When C9H16BNS (space group Cc) is calculated with r²SCAN+rVV10, the unsigned quadrupole coupling constant (QCC) of N is 2.26 MHz, the highest ν_NQR(N) is 1.71 MHz, the electric field gradient Vzz at S is 19.8 ×10²¹ V/m², the EFG asymmetry parameter η at the S site is 0.62, the unsigned quadrupole coupling constant (QCC) of S is 33.2 MHz and the highest ν_NQR(S) is 17.7 MHz.
When LaNiCuSn₂ (space group P4/nmm) is calculated with r2SCAN meta-GGA, the DOS at the Fermi level (SOC included) is 0.49 per eV per atom.